Calculated properties

At the r2SCAN on HSE06 geometries level, Ti on Al's site next to Zr on Al's site in wurtzite AlN [P63mc] (charge -1, spin 1/2, about Cs symmetry, nucleus: Al with 4 N at 1.84 to 1.90 Å, 3.27 Å from the atom with the most spin, mean of 2 alike) (remark: the ground state is unsure) shows a quadrupole coupling eQVzz/h of ²⁷Al of -2.75 MHz and a net spin on the atom (in its Voronoi cell) of 0.005 electrons.
According to r2SCAN+rVV10, the etch step (*Ge)2(*SiH)Ge• + ClF3(g) → (*Ge)2(*SiH)GeF + ClF2(g) (the dangling bond taking F from ClF3) on Si0.5Ge0.5(100)-(2×1), with one H on each dimer atom (1.22 nm² cell) (remark: not checked against measurements; a structure isn't fully relaxed; one random arrangement of the alloy; other bonds change too) has a reaction energy (from the separated reactants to the separated products) of -2.78 eV and a desorption energy of the gaseous product of 2.33 eV.
According to binary-encounter-Bethe (BEB) theory on G0W0 levels//ωB97X-D3(BJ), gaseous TaS (name: tantalum monosulfide) (remark: not checked against measurements; a ground state's spin is unsure) has an electron-impact ionization rate coefficient (Maxwellian electrons, kT = 2 eV) of 1.3e-15 m³/s, an electron-impact ionization rate coefficient (Maxwellian electrons, kT = 3 eV) of 7e-15 m³/s, an electron-impact ionization rate coefficient (Maxwellian electrons, kT = 5 eV) of 3.1e-14 m³/s and an electron-impact ionization rate coefficient (Maxwellian electrons, kT = 10 eV) of 1.1e-13 m³/s.
At the DFT (PBEsol) level, Ta cluster with 6 atoms on Rh(111) (unreacted on the surface) (remark: the same calculation in r2SCAN+rVV10 missed its lab check; a larger cell may hold a lower, longer shape) shows an energy of the heaped or upright form less the flat-lying form of 0.43 eV.
At the HSE06 on r2SCAN+rVV10 geometries level, Ba-substituted Pbca Hf0.5Zr0.5O2 (antipolar orthorhombic), Ba/(all cations) = 3.12%, compensating O vacancy site fraction = 1.56% (lattice-matched to the polar phase's (001) plane under +1% biaxial strain, own minimum-energy orientation, cation disorder from a single Zr16Hf15BaO63 SQS) (remark: not checked against measurements) shows a calculated band gap (counting any defect levels) of 5.51 eV.
According to HSE06 on r2SCAN+rVV10 geometries, (Li, P)-codoped w-GaN with Li on 4.17% and P on 4.17% of cation sites (no applied stress, one quasirandom Ga44Li2P2N48 supercell, lowest-energy route found for polarity inversion of 48 f.u., path unconstrained) has a calculated band gap (at the transition state) of 2.73 eV.
At the r2SCAN on HSE06 geometries level, gallium on the silicon site next to magnesium on the silicon site (Ga_Si–Mg_Si) in α-quartz silicon dioxide [P3221] (charge 0, spin 1/2, about C1 symmetry, nucleus: Ga with 4 O at 1.74 to 2.21 Å, part of the defect, 3.55 Å from the atom with the most spin) shows a quadrupole coupling eQVzz/h of ⁶⁹Ga of 70.3 MHz and a net spin on the atom (in its Voronoi cell) of 0.000 electrons.
At the rev-vdW-DF2 level, the reaction CHCHCCH(O)CH2CH2CC* + O* → CCHCCH(O)CH2CH2CC* + OH* on Ir(100) shows a C-H distance in the transition state (breaking bond) of 1.40 Å, a H-O distance in the transition state (forming bond) of 1.25 Å, a magnitude of the transition state's imaginary frequency (rigid slab) of 1544 cm-1, a net Bader charge on the adsorbate in the transition state of -1.82 e and a zero-point correction to the forward barrier of -0.16 eV.
According to HISS, As on Si's site next to interstitial H in 4H-SiC [P63mc] (on the quasi-cubic site of Si, net spin 1 μB at charge +1 and 0 μB at charge 0, in a metastable form at charge 0) (remark: one charge is never the lowest (negative U); such values missed their lab check) has a relaxation energy (charge +1, from the geometry of charge 0) of 0.65 eV, a Huang Rhys factor (charge +1, from the geometry of charge 0) of 12, an effective phonon energy (charge +1, along the +1/0 configuration coordinate) of 48 meV, a relaxation energy (charge 0, from the geometry of charge +1) of 0.66 eV, a Huang Rhys factor (charge 0, from the geometry of charge +1) of 12 and an effective phonon energy (charge 0, along the +1/0 configuration coordinate) of 51 meV.
According to r2SCAN meta-GGA, vacancy-mediated migration of palladium in hexagonal niobium mononitride [P-6m2] (Nb-site substitutional–vacancy pair, vacancy also on the Nb site) (remark: this method missed its lab check) has an activation energy of diffusion at a fixed vacancy concentration of 1.96 eV.
According to HSE06 on r2SCAN+rVV10 geometries, (Be, Ge)-codoped w-AlN with Be on 16.7% and Ge on 16.7% of cation sites (no applied stress, one quasirandom Al32Be8Ge8N48 supercell, lowest-energy route found for polarity inversion of 48 f.u., path unconstrained) has a calculated band gap (at the transition state) of 4.00 eV.
At the ωB97M-V//ωB97X-D3(BJ) level, the gas-phase formation of Cu(SiCl3) and HI from CuI and SiHCl3 by silylation shows a Eckart tunneling factor at the highest transition state (100 °C) of 1, a Eckart tunneling factor at the highest transition state (200 °C) of 1, a Eckart tunneling factor at the highest transition state (300 °C) of 1 and a Eckart tunneling factor at the highest transition state (400 °C) of 1.
According to LAK on r2SCAN geometries, a Zn atom (bonded to 4 O; 3.10 Å from the defect) at interstitial H (charge -1; as H on metal; nearest metals Zn at 1.7 Å, Zn at 1.7 Å, Ga at 2.9 Å, Zn at 3.1 Å and Ga at 3.4 Å) in amorphous In-Ga-Zn oxide (In:Ga:Zn = 1:3:6) (remark: such values missed their lab check; a learned potential made the glass; usually not the lowest form at this charge; the sign means little, as η is near 1) has a quadrupole coupling C_Q of ⁶⁷Zn of 14.6 MHz.
At the rev-vdW-DF2 level, NiCp adsorbed on Al-terminated NiAl(100) shows a net Bader charge on the adsorbate of -1.40 e, a work function change on adsorption (one adsorbate per 1.0 nm²) of -0.52 eV and a highest harmonic wavenumber of the adsorbate of 3145 cm-1.
According to DD-RSH-CAM, tungsten on the zirconium site (W_Zr) in zircon-type ZrSiO4 has a highest stable charge of 2 e.
According to HSE06 hybrid DFT, a Si atom (bonded to 4 O at 1.60 to 1.70 Å; 2.3 Å from the defect's centre; 2.4 Å into the amorphous SiO2 from the Si/SiO2 interface at the channel's lower face) at interstitial H (charge +1; 2.8 Å into the amorphous SiO2 from the SiO2/Hf0.5Zr0.5O2 interface nearest the channel's lower face) in a stack of Hf0.5Zr0.5O2/SiO2 on a (001)-oriented silicon substrate (remark: one small model of the interface) has an intrinsic-atomic-orbital (IAO) charge of Si (ground state) of 1.80 e.
According to RPBE ΔSCF on r2SCAN+rVV10 geometries, a surface Ta atom (bonded to 5 N, and to As of the adsorbate; 0.6 Å below the adsorbate-free surface's top heavy atom) beside intact adsorbed AsH3 on bare, distorted (100) surface of cubic TaN (coverage = 0.65/nm2) (remark: its lab check passed, but had no case like this; the thin slab distorts; the surface is metastable, as it has a lower form; the slab is probably too thin, so it may be 0.4 eV off; its calibration, in a metal, may not carry over; at best metastable, as a reacted form is lower) has a core-level Ta 4f7/2 binding energy (from the Fermi level, calibrated to one measured line) of 23.67 eV.
According to BEEF-vdW on rev-vdW-DF2 geometries, an ordered monolayer of the alcohol C8H18O (R-OH → RO* + H*, R = octyl, H* on a surface anion) on bare hexagonal La2O3(0001) (4.99 molecules per nm², 2 per cell) (remark: not checked against measurements; includes a rearrangement of the surface) has a reaction energy per molecule (from the uncoated surface and the gas, negative if favourable) of -0.89 eV.
According to r2SCAN with semicore states, a Ga atom (bonded to 4 O at 1.85 to 1.86 Å) in amorphous In-Ga-Zn-O (In:Ga:Zn = 1:4:1) (no defects, quench #6) (remark: such values missed their lab check; a learned potential made the glass) has a quadrupole coupling C_Q of ⁷¹Ga of -12.0 MHz.
At the rev-vdW-DF2//r2SCAN+rVV10 level, B2H6 on pristine hexagonal wurtzite ZnO(10-10) (molecularly adsorbed at 0.75 per nm²) (remark: not checked against measurements; at best metastable, as a reacted form is lower in r2SCAN+rVV10) shows an adsorption energy (negative if bound) of -0.62 eV.
According to r2SCAN ΔSCF on r2SCAN+rVV10 geometries, a surface Al atom (bonded to 3 O, and to N of the adsorbate; 0.4 Å above the adsorbate-free surface's top heavy atom) beside intact adsorbed NH on clean α-Al2O3(0001) slab (coverage = 0.73/nm2) has a core-level Al 2p3/2 binding-energy shift (relative to the substrate's own line) of -0.04 eV, an initial-state part of the Al 2p3/2 shift (relative to the substrate's own line) of -0.43 eV and a final-state (screening) part of the Al 2p3/2 shift (relative to the substrate's own line) of 0.39 eV.
At the r2SCAN meta-GGA level, cubic scandium trialuminide [Pm-3m] (L1_2 structure, uniaxial tension along [210], all other stress components relaxed) shows a distance between the Al-Al neighbours that the load stretches most (at 12.5% tensile strain) of 3.236 Å, a distance between the Al-Al neighbours that the load stretches most (at 15% tensile strain) of 3.318 Å, a distance between the Al-Al neighbours that the load stretches most (at 17.5% tensile strain) of 3.398 Å, a distance between the Al-Al neighbours that the load stretches most (at 18.8% tensile strain) of 3.439 Å and a distance between the Al-Al neighbours that the load stretches most (at 20% tensile strain) of 3.485 Å.
According to DFT (PBEsol), the band of the rock of CH3 bonded to Si (the highest in wavenumber of 3 such; 3 modes per cell) at the reacting site before the step SiMe3* → SiMe2* + Me* (earlier: SiMe3(NMe2) dissociates at its bond to NMe2) on uncovered (111) face of aluminum (slab model with a cell area of 1.1 nm²) (remark: not checked against measurements) has an infrared intensity (per cell, field normal to the surface) of 81 km/mol.
At the r2SCAN meta-GGA level, an O atom (neighbours Ga at 1.80 Å (which has 4 O), In at 2.04 Å (5 O), In at 2.13 Å (4 O); 2.54 Å from the defect) at interstitial H (charge -1; as H on metal; nearest metals Zn at 1.8 Å, In at 1.9 Å, Ga at 2.6 Å, Ga at 3.0 Å and In at 3.0 Å) in amorphous In-Ga-Zn-O (In:Ga:Zn = 3:2:1) (remark: not checked against measurements; a learned potential made the glass; usually not the lowest form at this charge; without the cell's charged background, about 0.2 eV higher per unit of positive charge; with the core hole its sign may differ) shows an initial-state O 1s binding-energy shift (relative to its element's mean in the defect-free film) of -0.23 eV and an initial-state O 1s binding-energy shift (relative to the same atom without the defect) of -0.32 eV.
At the r2SCAN on HSE06 geometries level, sodium on the magnesium site next to a hydrogen interstitial defect (Na_Mg–H_i) in rock-salt magnesia (charge -1, spin 1/2, about C3v symmetry, nucleus: Mg with 1 H at 1.86 Å and 6 O at 2.09 to 2.19 Å, 1.86 Å from the atom with the most spin, mean of 3 alike) (remark: this charge is never the stable one) shows a net spin on the atom (in its Voronoi cell) of 0.000 electrons.
According to r2SCAN ΔSCF on r2SCAN+rVV10 geometries, a C atom (in C11H24N3Zr; bonded to 3 H and N; one of 5 alike) of reacted ZrCp(NMe2)3 (turned into C11H24N3Zr (with H from the slab, on Hf and O)) on monoclinic HfO2(001) hydroxylated to 7.6 bridged OH groups/nm² (coverage = 0.95/nm2) (remark: not checked against measurements; other products may be lower) has a core-level C 1s binding-energy shift (relative to C bonded to 3 H and N in gaseous ZrCp(NMe2)3) of -0.06 eV, an initial-state part of the C 1s shift (relative to C bonded to 3 H and N in gaseous ZrCp(NMe2)3) of 0.83 eV and a final-state (screening) part of the C 1s shift (relative to C bonded to 3 H and N in gaseous ZrCp(NMe2)3) of -0.89 eV.
According to ωB97M-V//ωB97X-D3(BJ), the protonolysis reaction VCl4 + CH3CH(CH3)OH → V(CH3CH(CH3)O)Cl3 + HCl in the gas phase has a Eckart tunneling factor at the highest transition state (100 °C) of 1.6, a Eckart tunneling factor at the highest transition state (200 °C) of 1.3, a Eckart tunneling factor at the highest transition state (300 °C) of 1.2 and a Eckart tunneling factor at the highest transition state (400 °C) of 1.2.
According to CCSD(T)//ωB97X-D3(BJ), the neutral F loss channel in DEA to gaseous NbF5(AsH3) leaving NbF4(AsH3)⁻ as a loosely bound complex (remark: not checked against measurements; a ground state's spin is unsure) has a thermochemical threshold energy at 0 K of 3.82 eV.
At the r2SCAN+rVV10 level, one Kr atom in glassy InGaZnO4 (diffusion bottleneck in a single cell, its center 0.84 Å from the closest atom of the guest-free glass, closest contact d(Kr–Zn) = 2.53 Å) (remark: a learned potential made the glass; bonds of the glass change; the gas only turns or shifts at the saddle; one of the path's saddles is unconfirmed, so the barrier may be too low; a lower path may be missing) shows a length of the hop over the barrier of 0.5 Å, a largest net move of an atom of the glass in the hop over the barrier of 2.9 Å, a barrier of that single hop from its shallower side (at coarser settings) of 0.58 eV and a barrier of that single hop from its deeper side (at coarser settings) of 1.32 eV.
According to r2SCAN+rVV10 on rescaled r2SCAN geometries, the V_Ni–Cl complex in cubic trinickel silicide [Pm-3m] (Cl with 4 Ni and 4 Si neighbors, including Ni vacancy formation, chemical potentials from gaseous Cl2 for Cl and the pure element for Ni) (remark: not checked against measurements) has a solution energy (without zero-point energy) of 3.89 eV and a solution energy (with zero-point energy from r2SCAN) of 3.93 eV.
According to rev-vdW-DF2//r2SCAN+rVV10, the reaction Cl(surface) + HF(g) → F(surface) + HCl(g) on (2×1)-reconstructed Ge(100) with one Cl on every dimer atom after Cl→F exchange of 0.8 per nm² (in-plane supercell area: 1.28 nm2) (remark: r2SCAN+rVV10 missed its lab check on metals) has a mean reaction energy (from zero up to this coverage) of 0.39 eV.
According to LAK on r2SCAN geometries, an O atom (bonded to 3 In and 1 Zn at 2.11 to 2.47 Å) in amorphous In-Zn mixed oxide with a molar In-to-Zn ratio of 2:1 (no defects, quench #8) (remark: such values missed their lab check; a learned potential made the glass) has a quadrupole coupling C_Q of ¹⁷O of 2.40 MHz.